DFT results

r²SCAN gives substitutional Si on the Ru sublattice paired with a single Ru vacancy in RuSi in Pm-3m (remark: this method missed its lab check on diffusion in compounds; may depend on the cell's size) an E_mig of 2.61 eV, a sum of defect formation energy and migration barrier, stoichiometric crystal at 300 °C of 5.62 eV and a migration barrier relative to the lowest metastable state along the path of 2.29 eV.